DFT results

1. α-aluminum(III) oxide (#167), O monovacancy adjacent to an Al monovacancy, global-minimum configuration found for each charge state: r2SCAN (remark: the supercell may bias an open shell's anisotropy; not checked against measurements) lowest of the three principal elastic dipole components, charge +1, Fermi level pinned to the VBM (positive = lattice dilation) 0.3 eV, intermediate principal value of the elastic dipole tensor (positive = expansive) for charge state +1, Fermi level at the VBM 5.1 eV, largest principal value of the elastic dipole tensor in charge state +1 with the Fermi level at the VBM (positive for lattice expansion) 11.4 eV
2. amorphous SiO₂ with 4.1×10¹⁴ OH/cm², reaction O-H* + Hf(NMe2)4 → O-Hf(NMe2)3* + HNMe2 (Hf(NMe2)4 = tetrakis(dimethylamido)hafnium) at a full inhibitor layer of butyl(dimethylamino)dimethylsilane (bound by SiMe2(nBu)(NMe2) + H* → SiC6H15* + C2H7N; 2.1 per nm²), surface cell area 1.45 nm²: HSE06-D3(BJ)//r²SCAN+rVV10 (remark: not checked against measurements; one patch of a glass that a learned potential made; the slab has a lower form) ΔE_r for forming the adsorbed products from the non-interacting reactants -0.95 eV, ΔE_rxn (separated reactants → separated products) -0.62 eV
3. bcc Mo Σ5 (210)[001] symmetrical tilt grain boundary with Cu impurity, most energetically favourable site, 1 impurity atom per 0.89 nm²: r2SCAN d_min(Cu-Mo) at the Cu solute 2.49 Å, Bader partial charge of the Cu impurity atom -0.62 e, atomic volume of the Cu solute (Voronoi) 14.2 Å³
4. splitting of the silicon model compound Si(SiH₃)₂(OH)-SiH₃ at the Si-Si bond by the HF₂⁻ anion in water, plus 6 explicit H2O, etchant conc. 1 M, proceeding associatively: ωB97M-V/SMD//B3LYP-D4 (remark: this method missed its lab check) electronic complexation energy (reactant complex minus separated reactants) -31.5 kJ/mol, electronic energy of the Si–F bond-forming first transition state with respect to the separated reactants 4.1 kJ/mol, electronic energy ΔE of the addition intermediate referenced to the free reactants -10.8 kJ/mol, electronic energy of the second transition state relative to the separated reactants (Si-Si breaks and H transfer) 40.3 kJ/mol, product complex (PC) electronic energy relative to infinitely separated reactants -142.3 kJ/mol